Simulation summary

Compound & Functional & Remark & Result \\
\hline
non-crystalline Sc-doped Al$_2$O$_3$ (8 cation % Sc) & r2SCAN+rVV10 & a learned potential made the glass & harmonic lattice specific heat C$_V$ at 100 K 0.220 kJ/(kg K); harmonic lattice specific heat C$_V$ at 150 K 0.392 kJ/(kg K); harmonic lattice specific heat C$_V$ at 200 K 0.545 kJ/(kg K); harmonic lattice specific heat C$_V$ at 250 K 0.672 kJ/(kg K); harmonic lattice specific heat C$_V$ at room temperature 0.772 kJ/(kg K); harmonic lattice specific heat C$_V$ at 400 K 0.910 kJ/(kg K) \\
amorphous As27Ge5Se68 & r2SCAN+rVV10 & a learned potential made the glass & harmonic lattice specific heat C$_V$ at 100 K 0.224 kJ/(kg K); harmonic lattice specific heat C$_V$ at 150 K 0.267 kJ/(kg K); harmonic lattice specific heat C$_V$ at 200 K 0.288 kJ/(kg K); harmonic lattice specific heat C$_V$ at 250 K 0.299 kJ/(kg K); harmonic lattice specific heat C$_V$ at room temperature 0.305 kJ/(kg K); harmonic lattice specific heat C$_V$ at 400 K 0.312 kJ/(kg K) \\
non-crystalline SiYAlMgON (27.4 at.% Si, 4.1 at.% Y, 3.7 at.% Al, 2.2 at.% Mg, 50 at.% O and 12.5 at.% N) & r2SCAN+rVV10 & a learned potential made the glass & harmonic lattice specific heat C$_V$ at 100 K 0.226 kJ/(kg K); harmonic lattice specific heat C$_V$ at 150 K 0.369 kJ/(kg K); harmonic lattice specific heat C$_V$ at 200 K 0.491 kJ/(kg K); harmonic lattice specific heat C$_V$ at 250 K 0.591 kJ/(kg K); harmonic lattice specific heat C$_V$ at room temperature 0.675 kJ/(kg K); harmonic lattice specific heat C$_V$ at 400 K 0.798 kJ/(kg K) \\
non-crystalline lanthanum hafnium oxide (La$_{0.75}$Hf$_{0.25}$O$_{1.625}$) & r2SCAN+rVV10 & a learned potential made the glass & harmonic lattice specific heat C$_V$ at 100 K 0.157 kJ/(kg K); harmonic lattice specific heat C$_V$ at 150 K 0.220 kJ/(kg K); harmonic lattice specific heat C$_V$ at 200 K 0.264 kJ/(kg K); harmonic lattice specific heat C$_V$ at 250 K 0.293 kJ/(kg K); harmonic lattice specific heat C$_V$ at room temperature 0.313 kJ/(kg K); harmonic lattice specific heat C$_V$ at 400 K 0.336 kJ/(kg K) \\
non-crystalline SiBAlON (26.4 at.% Si, 7.4 at.% B, 3.4 at.% Al, 50.2 at.% O and 12.6 at.% N) & r2SCAN+rVV10 & a learned potential made the glass & harmonic lattice specific heat C$_V$ at 100 K 0.249 kJ/(kg K); harmonic lattice specific heat C$_V$ at 150 K 0.404 kJ/(kg K); harmonic lattice specific heat C$_V$ at 200 K 0.539 kJ/(kg K); harmonic lattice specific heat C$_V$ at 250 K 0.655 kJ/(kg K); harmonic lattice specific heat C$_V$ at room temperature 0.754 kJ/(kg K); harmonic lattice specific heat C$_V$ at 400 K 0.906 kJ/(kg K) \\
non-crystalline HfZrScON (33 at.% Hf, 3.5 at.% Zr, 2.3 at.% Sc, 30.6 at.% O and 30.6 at.% N) & r2SCAN+rVV10 & a learned potential made the glass & harmonic lattice specific heat C$_V$ at 500 K 0.308 kJ/(kg K); harmonic lattice specific heat C$_V$ at 600 K 0.318 kJ/(kg K) \\
a-TiAl & DFT-r2SCAN & a learned potential made the glass; some cells are partly ordered & harmonic lattice specific heat C$_V$ at 500 K 0.638 kJ/(kg K); harmonic lattice specific heat C$_V$ at 600 K 0.646 kJ/(kg K) \\
amorphous Nb58La42 oxide & r2SCAN+rVV10 & a learned potential made the glass & harmonic lattice specific heat C$_V$ at 500 K 0.473 kJ/(kg K); harmonic lattice specific heat C$_V$ at 600 K 0.488 kJ/(kg K) \\